tetragonal P42/nmc ZrO2 co-doped with Gd on 6.25% of cation sites and F on 3.12% of anion sites, fully relaxed Zr30Gd2O62F2 supercell, one special quasi-random structure
functional: DFT-PBEsol
remark: the same calculation in r2SCAN+rVV10 missed its lab check
mean strain-clamped static permittivity, electronic plus ionic: 47.6
lowest principal static κ at fixed strain: 20.9
intermediate principal low-frequency dielectric constant at constant strain, ionic plus electronic: 59.4
highest principal static k value at fixed strain: 62.6

monoclinic (P21/c) ZrO2 with Al on 12.5% of the cation sites, Ge on 6.25% of the cation sites and compensating vacancies on 3.12% of the O sites, stress-free, one quasi-random Zr26Al4Ge2O62 cell
functional: hybrid DFT (HSE06)
mean strain-clamped static permittivity, electronic plus ionic: 19.3
lowest principal static κ at fixed strain: 16.9
intermediate principal low-frequency dielectric constant at constant strain, ionic plus electronic: 19.7
highest principal static k value at fixed strain: 21.3

monoclinic (P21/c) Hf0.5Zr0.5O2 with Sc on 12.5% of the cation sites and Ta on 12.5% of the cation sites, stress-free, one quasi-random Hf12Zr12Sc4Ta4O64 cell
functional: DFT (LDA)
mean strain-clamped static permittivity, electronic plus ionic: 19.2
lowest principal static κ at fixed strain: 15.5
intermediate principal low-frequency dielectric constant at constant strain, ionic plus electronic: 19.9
highest principal static k value at fixed strain: 22.0

t-ZrO2:Ga (P42/nmc) with 6.25% Ga on the cation sublattice and 1.56% charge-compensating V_O on the O sublattice, coherent with the (111) plane of the polar phase at +1% biaxial strain, in its own most stable orientation, one SQS supercell (Zr30Ga2O63)
functional: r2SCAN+rVV10
remark: this method missed its lab check
mean strain-clamped static permittivity, electronic plus ionic: 50.2
static εzz at fixed strain, z along the film normal and the fourfold axis at about 55° to z: 35.9
lowest principal static κ at fixed strain: 19.1
intermediate principal low-frequency dielectric constant at constant strain, ionic plus electronic: 47.6
highest principal static k value at fixed strain: 83.7

magnesium-doped ZrO2 in the polar Pca2_1 phase, Mg on 3.12% of cation sites with compensating V_O on 1.56% of O sites, (001) film, -2% biaxial strain, one Zr31MgO63 SQS
functional: DFT-PBEsol
remark: not checked against measurements
mean strain-clamped static permittivity, electronic plus ionic: 24.8
κ along the surface normal of the film (static, fixed strain): 27.9
mean electronic dielectric constant: 5.44
static k value along the long a-axis at fixed strain: 20.9
static dielectric constant along b at fixed strain: 25.5
static relative permittivity εr along the polar c-axis at constant strain: 27.9

polar orthorhombic (Pca21) Hf0.5Zr0.5O2 with Sc on 6.25% of the cation sites and compensating vacancies on 1.56% of the O sites, (111) film at +2% biaxial strain, one quasi-random Hf15Zr15Sc2O63 cell
functional: DFT-PBEsol
remark: not checked against measurements
mean strain-clamped static permittivity, electronic plus ionic: 27.3
κ along the surface normal of the film (static, fixed strain): 25.6
mean electronic dielectric constant: 5.26
static k value along the long a-axis at fixed strain: 22.5
static dielectric constant along b at fixed strain: 29.0
static relative permittivity εr along the polar c-axis at constant strain: 30.5

rutile TiO2 supercell (8 formula units) with 1 Ge substituting for Ti, coherent (101) epilayer on MoO2 substrate, SG P1, ideal rutile crystal axes, single domain, 0 K, const. strain
functional: DFT-PBEsol
remark: the same calculation in r2SCAN+rVV10 missed its lab check; the cell is polar, so this may be a frozen ferroelectric's response; undoped rutile TiO2 comes out much too soft
mean zero-frequency dielectric permittivity ε(0): 96.2
out-of-plane static dielectric constant: 93.8
static κ along the a axis: 81.8
static dielectric constant along b: 85.3
static εr along c: 122

polar Pca2₁ phase of HfO2 with 6.25 cat.% Ce, (111) film, -2% biaxial strain, one Hf30Ce2O64 SQS
functional: DFT (r2SCAN)
remark: not checked against measurements
mean strain-clamped static permittivity, electronic plus ionic: 21.8
κ along the surface normal of the film (static, fixed strain): 23.4
mean electronic dielectric constant: 4.87
static k value along the long a-axis at fixed strain: 19.3
static dielectric constant along b at fixed strain: 23.3
static relative permittivity εr along the polar c-axis at constant strain: 22.9

monoclinic (P21/c) ZrO2 with Y on 6.25% of the cation sites, Ce on 3.12% of the cation sites and compensating vacancies on 1.56% of the O sites, stress-free, one quasi-random Zr29Y2CeO63 cell
functional: hybrid DFT (HSE06)
mean strain-clamped static permittivity, electronic plus ionic: 19.8
lowest principal static κ at fixed strain: 17.1
intermediate principal low-frequency dielectric constant at constant strain, ionic plus electronic: 20.4
highest principal static k value at fixed strain: 21.8

monoclinic (P21/c) HfO2 with Te on 3.12% of the cation sites, stress-free, one quasi-random Hf31TeO64 cell
functional: DFT (r2SCAN)
mean strain-clamped static permittivity, electronic plus ionic: 18.3
lowest principal static κ at fixed strain: 15.3
intermediate principal low-frequency dielectric constant at constant strain, ionic plus electronic: 19.1
highest principal static k value at fixed strain: 20.3

m-Hf0.5Zr0.5O2 (space group P21/c) with substitutional Y at 6.25% and Gd at 6.25% of cation sites plus charge-compensating vacancies at 3.12% of O sites, fully relaxed Hf14Zr14Y2Gd2O62 supercell, one special quasi-random structure
functional: r2SCAN+rVV10
mean strain-clamped static permittivity, electronic plus ionic: 18.2
lowest principal static κ at fixed strain: 15.7
intermediate principal low-frequency dielectric constant at constant strain, ionic plus electronic: 18.8
highest principal static k value at fixed strain: 20.3

P42/nmc tetragonal HfO2 containing 6.25% silicon on the metal sites, coherent with the (111) plane of the polar phase at -3% biaxial strain, in its own most stable orientation, one SQS supercell (Hf30Si2O64)
functional: DFT (LDA)
remark: the same calculation in r2SCAN+rVV10 missed its lab check; the tetragonal cell is distorted, and is tetragonal only on average
mean strain-clamped static permittivity, electronic plus ionic: 21.6
static εzz at fixed strain, z along the film normal and the fourfold axis at about 55° to z: 20.8
lowest principal static κ at fixed strain: 17.5
intermediate principal low-frequency dielectric constant at constant strain, ionic plus electronic: 20.9
highest principal static k value at fixed strain: 26.5

monoclinic (P21/c) ZrO2 with Ti on 6.25% of the cation sites, clamped to the polar phase's (111) plane at +1% biaxial strain, in its own lowest orientation, one quasi-random Zr30Ti2O64 cell
functional: DFT-PBEsol
remark: not checked against measurements
mean strain-clamped static permittivity, electronic plus ionic: 23.6
ε⊥ at constant strain (long axis ≈55°, twofold axis ≈55° to the film normal, normal within the obtuse monoclinic angle): 25.1
mean electronic dielectric constant: 5.65
lowest principal static κ at fixed strain: 19.5
intermediate principal low-frequency dielectric constant at constant strain, ionic plus electronic: 24.9
highest principal static k value at fixed strain: 26.4

rutile cell of 16 TiO2 formula units with 2 Ti replaced with La and 1 O atom removed, configuration: lowest energy found, geometry: stress-free, space group: P1, axes: ideal rutile with a ≤ b, single domain, 0 K, fixed strain
functional: r2SCAN+rVV10 with PBEsol's Born charges and ε∞
remark: this method missed its lab check; the rutile cell is partly reconstructed; the rutile cell can't hold a distortion that may lower it; undoped rutile TiO2 comes out much too soft
mean zero-frequency dielectric permittivity ε(0): 62.9
static κ along the a axis: 52.5
static dielectric constant along b: 62.7
static εr along c: 73.4

t-Hf0.5Zr0.5O2:Sr (P42/nmc) with 6.25% Sr on the cation sublattice and 3.12% charge-compensating V_O on the O sublattice, coherent with the (111) plane of the polar phase at 0% biaxial strain, in its own most stable orientation, one SQS supercell (Hf15Zr15Sr2O62)
functional: DFT (LDA)
remark: the same calculation in r2SCAN+rVV10 missed its lab check; the tetragonal cell is distorted, and is tetragonal only on average
mean strain-clamped static permittivity, electronic plus ionic: 34.7
static εzz at fixed strain, z along the film normal and the fourfold axis at about 55° to z: 34.9
lowest principal static κ at fixed strain: 24.9
intermediate principal low-frequency dielectric constant at constant strain, ionic plus electronic: 33.3
highest principal static k value at fixed strain: 46.1

polar Pca2₁ phase of Hf0.5Zr0.5O2 with 3.12 cat.% Ta and N on 1.56% of anion sites, fully relaxed Zr16Hf15TaO63N supercell, one special quasi-random structure
functional: DFT (r2SCAN)
mean strain-clamped static permittivity, electronic plus ionic: 24.1
static k value along the long a-axis at fixed strain: 20.7
static dielectric constant along b at fixed strain: 26.2
static relative permittivity εr along the polar c-axis at constant strain: 25.5

Ti-doped monoclinic HfO2 (P21/c) with 6.25% of cation sites substituted, coherent with the (111) plane of the polar phase at -1% biaxial strain, in its own most stable orientation, one SQS supercell (Hf30Ti2O64)
functional: r2SCAN+rVV10
remark: not checked against measurements; the monoclinic phase is strongly distorted
mean strain-clamped static permittivity, electronic plus ionic: 22.6
clamped static ε⊥, with the long axis at approx. 55° and the twofold axis at approx. 55° to the film normal and the normal within its acute angle: 20.3
mean electronic dielectric constant: 4.66
lowest principal static κ at fixed strain: 15.4
intermediate principal low-frequency dielectric constant at constant strain, ionic plus electronic: 22.0
highest principal static k value at fixed strain: 30.3

polar orthorhombic (Pca21) HfO2, (011) film at -3% biaxial strain
functional: DFT-PBEsol
remark: not checked against measurements
mean strain-clamped static permittivity, electronic plus ionic: 21.1
κ along the surface normal of the film (static, fixed strain): 23.1
mean electronic dielectric constant: 5.16
static k value along the long a-axis at fixed strain: 18.1
static dielectric constant along b at fixed strain: 23.6
static relative permittivity εr along the polar c-axis at constant strain: 21.7

cadmium-doped HfO2 in the polar Pca2_1 phase, Cd on 9.38% of cation sites with compensating V_O on 4.69% of O sites, fully relaxed Hf29Cd3O61 supercell, one special quasi-random structure
functional: DFT (LDA)
mean strain-clamped static permittivity, electronic plus ionic: 22.3
static k value along the long a-axis at fixed strain: 20.0
static dielectric constant along b at fixed strain: 23.1
static relative permittivity εr along the polar c-axis at constant strain: 23.7

polar orthorhombic (Pca21) ZrO2 with Al on 6.25% of the cation sites, compensating vacancies on 1.56% of the O sites and uncompensated vacancies on 3.12% of the O sites, stress-free, one quasi-random Zr30Al2O61 cell
functional: r2SCAN+rVV10
remark: not checked against measurements
mean strain-clamped static permittivity, electronic plus ionic: 25.9
mean electronic dielectric constant: 5.41
static k value along the long a-axis at fixed strain: 21.2
static dielectric constant along b at fixed strain: 27.3
static relative permittivity εr along the polar c-axis at constant strain: 29.2

rutile TiO2, (111) film clamped to the lattice of MoO2, space group C2/c, the ideal rutile cell's axes a ≤ b, single domain at 0 K and fixed strain
functional: DFT-PBEsol
remark: the same calculation in r2SCAN+rVV10 missed its lab check; undoped rutile TiO2 comes out much too soft
mean zero-frequency dielectric permittivity ε(0): 112
out-of-plane static dielectric constant: 125
static κ along the a axis: 81.4
static dielectric constant along b: 81.4
static εr along c: 172

lanthanum-doped ZrO2 in the polar Pca2_1 phase, La on 12.5% of cation sites with compensating V_O on 3.12% of O sites, (111) film, 0% biaxial strain, one Zr28La4O62 SQS
functional: r2SCAN+rVV10
remark: not checked against measurements; the polar phase is strongly distorted
mean strain-clamped static permittivity, electronic plus ionic: 29.7
κ along the surface normal of the film (static, fixed strain): 26.8
mean electronic dielectric constant: 4.94
static k value along the long a-axis at fixed strain: 23.9
static dielectric constant along b at fixed strain: 30.7
static relative permittivity εr along the polar c-axis at constant strain: 34.6

monoclinic P21/c HfO2 with 12.5% of the cation sites substituted by W and 6.25% left vacant for charge compensation, fully relaxed Hf26W4O64 supercell, one special quasi-random structure
functional: DFT-PBEsol
mean strain-clamped static permittivity, electronic plus ionic: 19.1
lowest principal static κ at fixed strain: 16.6
intermediate principal low-frequency dielectric constant at constant strain, ionic plus electronic: 19.5
highest principal static k value at fixed strain: 21.0

t-ZrO2:Pb (P42/nmc) with 6.25% Pb on the cation sublattice and 3.12% charge-compensating V_O on the O sublattice, fully relaxed Zr30Pb2O62 supercell, one special quasi-random structure
functional: hybrid DFT (HSE06)
remark: the same calculation in r2SCAN+rVV10 missed its lab check; the tetragonal cell is distorted, and is tetragonal only on average
mean strain-clamped static permittivity, electronic plus ionic: 36.4
lowest principal static κ at fixed strain: 32.5
intermediate principal low-frequency dielectric constant at constant strain, ionic plus electronic: 32.6
highest principal static k value at fixed strain: 44.2